Computed values

- iPrOH adsorbed on fluorinated rutile SnO2(110), with 4.7 terminal F and 4.7 bridging F per nm², molecular adsorption, coverage 0.78 nm⁻²: r²SCAN+rVV10 shortest bond from adsorbate O to surface Sn 2.21 Å, shortest hydrogen bond (O-H···F, from the adsorbate's H to the acceptor) 1.73 Å, largest change in C-O bond length on adsorption 0.047 Å, largest change in O-H bond length on adsorption 0.020 Å